{"compound": "amorphous SiO2 with 4.1 OH/nm²", "system": "MoCl5 adsorbed on a full inhibitor layer of pinacolborane (bound by HBpin + H* → BC6H12O2* + H2; 2.8 per nm²), in-plane cell area 1.45 nm², pressure of the gas 10 Pa", "method": "transition-state theory on HSE06-D3(BJ)//r2SCAN+rVV10", "remark": "not checked against measurements; one patch of a glass that a learned potential made; the reference layer relaxed to a lower form; the slab has a lower form; with estimated vibrations", "log10 of the equilibrium fractional coverage by the intact molecule, ignoring reactions (400 °C)": -7.9}